DFT results

With PET-OMat-S (machine-learned potential), we obtain for triclinic SnSi5C6 (P1, No. 1) a G_H of 136.4 GPa, a Hill-averaged Young's modulus of 323.9 GPa, a Γ-point frequency of the computational cell's topmost phonon branch of 942.4 cm⁻¹, a mixing enthalpy with respect to Imm2 SiC and Imm2 SnC of 63.98 meV/atom, a Poisson's ratio (Hill) of 0.188 and an aggregate compressional wave velocity V_P of 9.556 km s⁻¹.